DFT results

formula & symmetry & system & functional & result \\
\hline
hexagonal Co$_{3}$Cu & P$\bar{6}$m2 & Co-site Ni (next to 12 Co), 3.7% Ni doping & DFT (PBE) & density of electronic states g(E) within roughly 0.4 eV on either side of the Fermi level 0.977 states/eV per atom; degree of spin polarisation around E$_{F}$ -61.26 %; total spin magnetic moment of the cell 41.41 μ_B; maximum spin magnetic moment on a single atom 1.613 μ_B \\
dhcp Al & P63/mmc & Ge substituting for Al (site 1 of 2), under +2% of biaxial strain in the (0001) plane, 1 in 36 & PET-OMAD-S (machine-learned potential) & ΔE$_{sub}$ 0.30 eV \\
trigonal ordered Sc$_{0.5}$In$_{0.5}$N & P3m1 & with +3.6% equibiaxial strain applied parallel to (0001) & DFT-LDA & computed width of the largest electronic gap close to E$_{F}$ 0.826 eV; computed energy separation between the highest filled and lowest empty states 0.826 eV \\
rock-salt MgS & Fm-3m & (001) surface, 7.8 Å film & DFT (PBEsol) & computed E$_{gap}$ 2.74 eV \\